Computed values

| Crystal | Case | Functional | Remark | d(Cl–H) at the transition state for the bond being cleaved [Å] | Bader charge on the adsorbate in the transition state (net) [e] | Change in forward activation energy on including zero-point energy [eV] |
|---|---|---|---|---|---|---|
| the reaction HCl* → Cl* + H* on Si-terminated MnP-type RhSi(011) (axes b < a < c) precovered with 8.8 Cl per nm² | 1.58 nm² cell | rev-vdW-DF2 | the saddle has no imaginary mode on a rigid slab | 2.77 | -0.46 | -0.02 |